Calculated properties

trigonal MgZr [P-3m1, no. 164] by PBEsol → atomic volume 22.5 Å³/atom
rhombohedral CrRbS2 [R3m, no. 160], biaxial ε∥ = +1%, (10-10) plane by PBEsol → largest on-site spin moment 2.851 μ_B, E(ε) − E(0) 1.550 meV per atom, average in-plane stress (tensile positive) 1.181 GPa
monoclinic BaIn2Se3Te [C2, no. 5] by rev-vdW-DF2 → effective mass of electrons 0.33 m_0
tetragonal HfO4Sn2 [P42/mbc, no. 135], lattice fixed to that of Sn2TiO4 by PBEsol → lowest zone-center optical phonon frequency (negative if imaginary) -27.52 cm-1
tetragonal InRh2Zn [P4/mmm, no. 123] by PBEsol → formation energy from the elements -0.43 eV per atom
orthorhombic Al9NbTi2 [Fmmm, no. 69] by r²SCAN → atomic volume 15.7 Å³/atom
rhombohedral Al6InP7 [R3m, no. 160] by HSE03 → calculated direct band gap 2.647 eV
La4PdAg3 [P4/mmm] by MACE-MPA-0 (machine-learned potential) → polycrystalline shear modulus in the Voigt-Reuss-Hill approximation 15.32 GPa, aggregate Young's modulus Y (VRH) 41.72 GPa, stiffness matrix element C11 67.55 GPa, stiffness matrix element C12 40.74 GPa, stiffness matrix element C13 41.70 GPa, stiffness matrix element C33 68.68 GPa
InBiS3 [C2/m] by rVV10 → hole effective mass mh* harmonically averaged over directions 0.695 m_0
orthorhombic ScTlZr4 [Cmmm, no. 65] by HSE06 → average DOS within approximately ±0.2 eV of the Fermi level 0.509 states/eV per atom, polycrystalline shear modulus in the Voigt-Reuss-Hill approximation 45.48 GPa, aggregate Young's modulus Y (VRH) 115.3 GPa, Poisson's ratio (Voigt–Reuss–Hill average) 0.267, longitudinal wave velocity of the polycrystalline aggregate 4.425 km/s, transverse acoustic velocity vT in polycrystalline form 2.494 km/s
trigonal S4TeZn5 [P3m1, no. 156], under uniaxial strain of -3% in the [1-100] direction by HSE06 (remark: without LO-TO splitting) → highest optical phonon frequency at Γ 342 cm-1
Sc3Ir2Cu [P4/mmm] by PBEsol (remark: doubtful) → average DOS within approximately ±0.2 eV of the Fermi level 0.476 states/eV per atom
Pt2NiZn [Cmmm] by rSCAN → atomic volume 13.5 Å³/atom
orthorhombic germanium(IV) oxide [Fddd, no. 70] by PBEsol → polycrystalline shear modulus in the Voigt-Reuss-Hill approximation 89.79 GPa, aggregate Young's modulus Y (VRH) 231.3 GPa, stiffness matrix element C11 346.7 GPa, stiffness matrix element C12 85.11 GPa, stiffness matrix element C13 130.2 GPa, stiffness matrix element C33 255.6 GPa [observed: GeO2 (amorphous, vitreous): Young's modulus = 43.3 GPa (298 K); GeO2 (tetragonal, P42/mnm): shear modulus = 150 GPa]
CsCl-type InRh [Pm-3m, no. 221], biaxial ε∥ = -0.8%, (110) plane by SCAN → average DOS within approximately ±0.2 eV of the Fermi level 0.561 states/eV per atom, average Fermi velocity 4.180 10⁵ m/s, E(ε) − E(0) 1.784 meV per atom, average in-plane stress (tensile positive) -1.971 GPa
orthorhombic InMgS4Sc [Imma, no. 74] by r²SCAN (remark: without LO-TO splitting) → highest optical phonon frequency at Γ 378 cm-1